First-principles data

compound	symmetry	method	result
Cd₃AlTi₁₂P₂	P6̄, hexagonal	PET-OMat-S (machine-learned potential)	shear modulus (VRH average) 37.61 GPa; Hill-averaged Young's modulus 101.1 GPa; highest Gamma-point phonon wavenumber of the calculated cell 436.9 cm-1; mixing enthalpy with respect to P6̄2m Ti₆Cd₂P and P6̄2m Ti₆Al₂P 6.737 meV/atom; Hill-averaged Poisson ratio 0.344; aggregate compressional wave velocity VP 5.449 km/s
Pd₆Sc₃YMg₂	I4mm, tetragonal	MACE-MPA-0 (machine-learned potential)	shear modulus (VRH average) 31.68 GPa; Hill-averaged Young's modulus 85.09 GPa; highest Gamma-point phonon wavenumber of the calculated cell 264.5 cm-1; mixing enthalpy with respect to P4/mmm MgSc₂Pd₃ and P4/mmm MgY₂Pd₃ 9.348 meV/atom; Hill-averaged Poisson ratio 0.343; aggregate compressional wave velocity VP 4.371 km/s
Zn₂Hg₃Te₅	R3m, rhombohedral	SevenNet-0+D3(BJ) (machine-learned potential)	shear modulus (VRH average) 8.70 GPa; Hill-averaged Young's modulus 24.48 GPa; single-crystal elastic constant C11 55.78 GPa; single-crystal elastic constant C12 37.16 GPa; single-crystal elastic constant C13 35.24 GPa; single-crystal elastic constant C33 65.99 GPa
Sc2RuSn	P4/mmm	MACE-MPA-0 (machine-learned potential)	shear modulus (VRH average) 36.98 GPa; Hill-averaged Young's modulus 95.63 GPa; single-crystal elastic constant C11 169.1 GPa; single-crystal elastic constant C12 34.46 GPa; single-crystal elastic constant C13 62.15 GPa; single-crystal elastic constant C33 76.65 GPa
Cu₄Co₂Ni₅	Cm, monoclinic	MACE-MPA-0 (machine-learned potential)	shear modulus (VRH average) 77.62 GPa; Hill-averaged Young's modulus 202.4 GPa; highest Gamma-point phonon wavenumber of the calculated cell 245.5 cm-1; mixing enthalpy with respect to C2/m Ni₅Cu₆ and C2/m Ni₅Co₆ 46.76 meV/atom; Hill-averaged Poisson ratio 0.304; aggregate compressional wave velocity VP 5.572 km/s
Zn₂Rh₃Sb	P3̄m1, trigonal	PET-OMAD-S (machine-learned potential)	shear modulus (VRH average) 47.02 GPa; Hill-averaged Young's modulus 129.7 GPa; single-crystal elastic constant C11 271.6 GPa; single-crystal elastic constant C12 142.6 GPa; single-crystal elastic constant C13 121.4 GPa; single-crystal elastic constant C33 294.0 GPa
Hg₄Cd₄TeS₇	P1, triclinic	Stillinger-Weber (force field)	shear modulus (VRH average) 29.39 GPa; Hill-averaged Young's modulus 76.02 GPa; highest Gamma-point phonon wavenumber of the calculated cell 362.3 cm-1; mixing enthalpy with respect to I4̄2d CdHgS₂ and I4̄2d CdHgTe₂ 15.08 meV/atom; Hill-averaged Poisson ratio 0.293; aggregate compressional wave velocity VP 3.959 km/s
Sn₂Ge₃Si	Cm, monoclinic	r²SCAN	shear modulus (VRH average) 43.62 GPa; Hill-averaged Young's modulus 106.0 GPa; Hill-averaged Poisson ratio 0.215; aggregate compressional wave velocity VP 4.835 km/s; isotropic aggregate VS 2.912 km/s; θD from the mean sound velocity 323.6 K
GaHf₂N	P6₃/mmc, hexagonal	PET-MAD-S 1.6 (machine-learned potential)	shear modulus (VRH average) 109.9 GPa; Hill-averaged Young's modulus 265.7 GPa; single-crystal elastic constant C11 285.4 GPa; single-crystal elastic constant C12 75.19 GPa; single-crystal elastic constant C13 90.95 GPa; single-crystal elastic constant C33 286.6 GPa
Nb₃Ta₅N₆	C2/m, monoclinic	PET-OMat-S (machine-learned potential)	shear modulus (VRH average) 143.8 GPa; Hill-averaged Young's modulus 369.4 GPa; highest Gamma-point phonon wavenumber of the calculated cell 611.0 cm-1; mixing enthalpy with respect to I4/mmm Nb₄N₃ and I4/mmm Ta₄N₃ -11.93 meV/atom; Hill-averaged Poisson ratio 0.284; aggregate compressional wave velocity VP 6.189 km/s
U₃LaAs₄	Pm3̄m, cubic	SevenNet-0 (machine-learned potential)	shear modulus (VRH average) 30.49 GPa; Hill-averaged Young's modulus 81.01 GPa; highest Gamma-point phonon wavenumber of the calculated cell 183.1 cm-1; mixing enthalpy with respect to Fm3̄m UAs and Fm3̄m LaAs 43.21 meV/atom; Hill-averaged Poisson ratio 0.329
Au6CuAl2	Fmmm	PET-OMat-S (machine-learned potential)	shear modulus (VRH average) 21.86 GPa; Hill-averaged Young's modulus 61.87 GPa; Hill-averaged Poisson ratio 0.415; aggregate compressional wave velocity VP 3.227 km/s; isotropic aggregate VS 1.228 km/s; θD from the mean sound velocity 162.8 K